Computed values

Cr2ZnGe (Pmmn) by r²SCAN → formation energy -0.02 eV atom⁻¹
LaAlZrO5 (C2) by r²SCAN → formation energy -3.60 eV atom⁻¹
Ba4BiSbTe (I212121) by optB86b-vdW → formation energy -1.33 eV atom⁻¹
Hf4S5 (I4/mmm) by r2SCAN+rVV10 → formation energy -1.44 eV atom⁻¹
NdFeC2 (Cc) by r²SCAN → formation energy -0.21 eV atom⁻¹
NiGe6 (P-3m1) by r²SCAN → formation energy -0.04 eV atom⁻¹
Pd14InTe (P4/mmm) by r²SCAN → formation energy -0.19 eV atom⁻¹
Ni3In2Bi5 (C2/m) by r2SCAN+rVV10 → formation energy -0.07 eV atom⁻¹
Ru3O8 (Pmna) by r²SCAN → formation energy -0.95 eV atom⁻¹
ScAlZrSe5 (C2/m) by r2SCAN+rVV10 → formation energy -1.48 eV atom⁻¹
NaTiHg (Pmmn) by r²SCAN → formation energy -0.13 eV atom⁻¹
Cu5InTe4 (Pm) by r2SCAN+rVV10 → formation energy -0.07 eV atom⁻¹